With HSEsol, we obtain for the GdRu₂B₂ (010) surface (Fddd, No. 70) (film thickness 8.9 Å) a net magnetic moment of 1.39 μB per atom.

Calculations on a (110)-oriented film of MnPd₄Cu₄ (~11 Å thick, indexed on the ordered crystal's axes, outermost Cu replaced by Au) with DFT (PBEsol) yield a net magnetic moment of 0.48 μB per atom.

Calculations on the (100) surface of Zr2TiGa2 (P4/mbm) (3.5 Å film) with HSE06 hybrid DFT yield a net magnetic moment of 0.68 μB per atom.

With WC+U, we obtain for the KCrS₂ (101̄0) surface (P3̄m1, No. 164) (film thickness 12.4 Å) a net magnetic moment of 0.75 μB per atom.

With r2SCAN meta-GGA, we obtain for TiCo₈ (I4/mmm, No. 139) (remark: doubtful) a net magnetic moment of 1.38 μB per atom.

With TASK, we obtain for the BaMnPtO₆ (112̄0) surface (P312, No. 149) (film thickness 7.7 Å) a net magnetic moment of 0.11 μB per atom.

Calculations on the (111) surface of Rb2ReCl6 (Fm-3m) (11.5 Å film) with r²SCAN+D3(BJ) (remark: not the ground state) yield a net magnetic moment of 0.33 μB per atom.

With DFT (PBEsol), we obtain for Fe₆Co (I4/mmm, No. 139) a net magnetic moment of 2.21 μB per atom.

Calculations on the Fe₂Pd₈Au (110) surface (C2/m, No. 12) (film thickness 11.2 Å) with r2SCAN meta-GGA yield a net magnetic moment of 0.84 μB per atom.

With HSEsol, we obtain for the LaMnFeSi₂ (100) surface (I4̄m2, No. 119) (film thickness 4.0 Å) a net magnetic moment of 1.32 μB per atom.

Calculations on the RbCrF₆ (112̄0) surface (R3̄, No. 148) (film thickness 11.3 Å) with DFT (PBEsol) yield a net magnetic moment of 0.12 μB per atom.

Calculations on Mo6CoRh (Pm-3) with AM05+SOC yield a net magnetic moment of 0.20 μB per atom.

With r2SCAN meta-GGA, we obtain for Pu₂BiSb (P4/mmm, No. 123) a net magnetic moment of 2.51 μB per atom.

Calculations on Co₂Ni₂Cu₃ (C2/m, No. 12) with DFT (PBEsol) yield a net magnetic moment of 0.63 μB per atom.

With r2SCAN meta-GGA, we obtain for the MnCo₅ (101) surface (P4/mmm, No. 123) (film thickness 9.5 Å) (remark: doubtful) a net magnetic moment of 2.04 μB per atom.

Calculations on the (110) surface of MnFe2Ni2 (P4/mmm) (3.5 Å film) with DFT (PBEsol) yield a net magnetic moment of 2.21 μB per atom.

With r2SCAN meta-GGA, we obtain for Ba2Cu2CoO2SeS (Cmmm) (remark: doubtful: the cell isn't fully relaxed) a net magnetic moment of 0.32 μB per atom.

With DFT (PBEsol), we obtain for the CrRu₂ (001) surface (C2/m, No. 12) (film thickness 18.1 Å) a net magnetic moment of 0.15 μB per atom.

Calculations on NiCu (R-3m) with DFT (PBEsol) yield a net magnetic moment of 0.19 μB per atom.

With DFT (PBEsol), we obtain for a (110)-oriented film of Cs₂TlVF₆ (around 13 angstroms thick, outermost fluorine swapped out for chlorine) a net magnetic moment of 0.20 μB per atom.

Calculations on the CrRuIrGa (110) surface (F4̄3m, No. 216) (film thickness 6.3 Å) with PBEsol+SOC (remark: not the ground state) yield a net magnetic moment of 0.46 μB per atom.

With DFT (PBEsol), we obtain for the (010) surface of CeCrS3 (Pnma) (5.6 Å film) (remark: doubtful) a net magnetic moment of 0.80 μB per atom.

Calculations on a two-dimensional structure of brucite-type H₂CoO₂ (4-layer slab) with DFT-LDA yield a net magnetic moment of 0.60 μB per atom.

Calculations on the TiMnO₄ (001) surface (P2/c, No. 13) (film thickness 7.3 Å) with HISS (remark: not the ground state) yield a net magnetic moment of 0.50 μB per atom.